At the r2SCAN+D3(BJ) level, Ag$_2$GaBSe$_4$ (I$\bar{4}$) shows an E$_{form}$ of -0.32 eV/atom.
According to SevenNet-0 (machine-learned potential), BiTaO$_4$ (bismuth tantalum oxide) (C2/c) has an E$_{form}$ of -2.25 eV/atom.
According to SCAN+rVV10, Cs$_2$Na$_2$Mg$_4$AsP$_3$ (I4mm) has an E$_{form}$ of -0.74 eV/atom.
According to PBEsol, HgBe3S2Te2 (R3m) has an E$_{form}$ of -0.52 eV/atom.
According to AM05, Au$_2$PdIn intermetallic (I4/mmm) (remark: doubtful: it includes the strain energy of another functional's geometry) has an E$_{form}$ of -0.28 eV/atom.
At the BEEF-vdW level, RbKCd2P2 (P-3m1) shows an E$_{form}$ of -0.36 eV/atom.
According to PET-MAD-S 1.6 (machine-learned potential), MgY$_3$N (magnesium yttrium nitride) (Pm$\bar{3}$m) has an E$_{form}$ of -0.86 eV/atom.
According to BEEF-vdW, LaSrMgIn intermetallic (F$\bar{4}$3m) has an E$_{form}$ of -0.29 eV/atom.
According to PBEsol, Rh5Ru (P4/mmm) has an E$_{form}$ of 0.01 eV/atom.
At the WC level, Cs$_2$Na$_3$LiP$_2$ (cesium sodium lithium phosphide) (Pm) shows an E$_{form}$ of -0.41 eV/atom.
According to r2SCAN, Ga$_2$AlN$_2$Sb (Cm) has an E$_{form}$ of -0.38 eV/atom.
At the HSE06 level, NbIrPb intermetallic (F$\bar{4}$3m) shows an E$_{form}$ of -0.35 eV/atom.
At the HSE06 level, MgTiPtPd (F-43m) shows an E$_{form}$ of -0.87 eV/atom.
At the MACE-MPA-0 (machine-learned potential) level, Ga4In2PSb5 (P3m1) shows an E$_{form}$ of -0.13 eV/atom.
According to SOGGA11, Cs2HgGeSe4 (I-4) (remark: doubtful: it relaxed to a cell whose proportions differ from the given one's by over 8%) has an E$_{form}$ of -0.61 eV/atom.
According to PET-OMat-S (machine-learned potential), CaHf$_2$Pt$_2$ intermetallic (I4/mmm) has an E$_{form}$ of -0.88 eV/atom.
According to PBEsol, Hg6SeSTe4 (C2) has an E$_{form}$ of -0.13 eV/atom.
According to optB86b-vdW, CaTiSb$_2$ (calcium titanium antimonide) (R3m) (remark: doubtful: it includes the strain energy of another functional's geometry) has an E$_{form}$ of -0.65 eV/atom.
At the PBEsol level, BaSrCuGe (barium strontium copper germanide) (R3m) shows an E$_{form}$ of -0.36 eV/atom.
According to rVV10, Nb5Ru (P4/mmm) has an E$_{form}$ of -0.15 eV/atom.
According to PET-OMAD-S (machine-learned potential), YAu$_2$Ge$_2$ (yttrium gold germanide) (I4/mmm) has an E$_{form}$ of -0.51 eV/atom.
At the PET-OMAD-S (machine-learned potential) level, Mg$_3$SnTe$_4$ (magnesium tin telluride) (I$\bar{4}$2m) shows an E$_{form}$ of -0.58 eV/atom.
At the HSE06 level, VHf$_2$WC$_4$ (vanadium hafnium tungsten carbide) (Pmmm) (remark: doubtful: it includes the strain energy of another functional's geometry) shows an E$_{form}$ of -0.49 eV/atom.
According to SevenNet-0 (machine-learned potential), Sr$_3$La$_4$O$_9$ (strontium lanthanum oxide) (R3) has an E$_{form}$ of -3.13 eV/atom.
At the HSE06 level, Sb$_3$AsNb$_4$O$_{16}$ (P1) shows an E$_{form}$ of -2.11 eV/atom.
At the HSE06 level, ZnGeAs2 (Pna21) shows an E$_{form}$ of -0.23 eV/atom. When ZnGeAs2 (I-42d) is measured, the formation enthalpy is -73.2 kJ/mol.
According to r2SCAN, Ni$_3$O$_4$ (nickel oxide) (Cmmm) (remark: not the ground state; doubtful) has an E$_{form}$ of -0.85 eV/atom.
According to PBEsol, TiRhPtAu intermetallic (Pmmm) has an E$_{form}$ of -0.65 eV/atom.
At the vdW-DF-cx level, Hf$_2$Ti$_3$N$_4$ (hafnium titanium nitride) (P$\bar{3}$m1) (remark: doubtful: it includes the strain energy of another functional's geometry) shows an E$_{form}$ of -1.99 eV/atom.
According to HSE06, Zn3CdSSeTe2 (Cm) has an E$_{form}$ of -0.71 eV/atom.
At the PET-OMAD-S (machine-learned potential) level, Zr$_2$AlIn intermetallic (Pmmm) shows an E$_{form}$ of -0.42 eV/atom.
At the PET-MAD-S 1.6 (machine-learned potential) level, BaGeF$_6$ (Fm$\bar{3}$m) shows an E$_{form}$ of -3.31 eV/atom.